Crystal; Space group; Method; Result; measured
Zr5Co; P4/mmm; DFT (r2SCAN); "density ρ 6.885 g/cm^3; mean nearest-neighbour distance 2.962 Å; unit-cell edge length a 3.219 Å; c 11.99 Å; average first-shell bond length around the Zr site 3.136 Å"; -
Pd3SeS5; R3; r2SCAN+D3(BJ); "density ρ 5.795 g/cm^3; mean nearest-neighbour distance 2.406 Å; unit-cell edge length a 6.213 Å; c 14.36 Å; average of the 6 shortest interatomic distances from the Pd site 2.414 Å"; -
monoclinic SSn6Te5; C2/m; DFT (PBEsol); "density ρ 6.435 g/cm^3; mean nearest-neighbour distance 3.048 Å; unit-cell edge length a 22.73 Å; b-axis lattice constant 4.388 Å; c 7.582 Å; angle between the a and c axes of the conventional cell 109.4 degrees"; -
tetragonal Hf2Si (dihafnium silicide); I4/mcm; DFT (r2SCAN); "density ρ 11.50 g/cm^3; mean nearest-neighbour distance 2.724 Å; unit-cell edge length a 6.555 Å; c 5.175 Å; average of the 15 shortest interatomic distances from the Hf site 3.167 Å"; density 11.7 g/cm³ (C16, X-ray density), a = 6.48, c = 5.21 Å (tetragonal)
orthorhombic Sr2PbO4 (strontium orthoplumbate); Cmce; DFT (r2SCAN); "density ρ 6.561 g/cm^3; mean nearest-neighbour distance 2.218 Å; unit-cell edge length a 5.923 Å; b-axis lattice constant 12.45 Å; c 6.130 Å; average of the 6 shortest interatomic distances from the Pb site 2.161 Å"; -
cubic F6InK2Li; Fm-3m; DFT (r2SCAN); "density ρ 3.781 g/cm^3; mean nearest-neighbour distance 2.204 Å; unit-cell edge length a 8.200 Å; average of the 6 shortest interatomic distances from the In site 2.076 Å"; -
hexagonal Ga3SrZn2; P6/mmm; DFT (r2SCAN); "density ρ 6.053 g/cm^3; mean nearest-neighbour distance 2.758 Å; unit-cell edge length a 5.714 Å; c 4.147 Å; average of the 6 shortest interatomic distances from the Zn site 2.650 Å"; -
monoclinic Ba2C4CaO12Sr; Pm; hybrid DFT (HSE06); "density ρ 3.766 g/cm^3; mean nearest-neighbour distance 1.534 Å; unit-cell edge length a 6.660 Å; b-axis lattice constant 5.273 Å; c 8.340 Å; angle between the a and c axes of the conventional cell 104.8 degrees"; -
orthorhombic AlAuSSe; I212121; DFT (r2SCAN); "density ρ 6.199 g/cm^3; mean nearest-neighbour distance 2.347 Å; unit-cell edge length a 5.584 Å; b-axis lattice constant 5.860 Å; c 10.97 Å; average of the 4 shortest interatomic distances from the Au site 2.621 Å"; -
tetragonal InPd2Zr; P4/mmm; DFT (PBEsol); "density ρ 9.683 g/cm^3; mean nearest-neighbour distance 2.832 Å; unit-cell edge length a 3.386 Å; c 6.266 Å; average of the 8 shortest interatomic distances from the In site 2.924 Å"; -
SrGeSeO6; P312; DFT (r2SCAN); "density ρ 4.913 g/cm^3; mean nearest-neighbour distance 1.895 Å; unit-cell edge length a 4.903 Å; c 5.443 Å; average of the 6 shortest interatomic distances from the Se site 1.807 Å"; -
orthorhombic PbSi2Sn3; Imm2; DFT (r2SCAN); "density ρ 5.591 g/cm^3; mean nearest-neighbour distance 2.676 Å; unit-cell edge length a 4.397 Å; b-axis lattice constant 4.428 Å; c 18.90 Å; average of the 4 shortest interatomic distances from the Pb site 2.773 Å"; -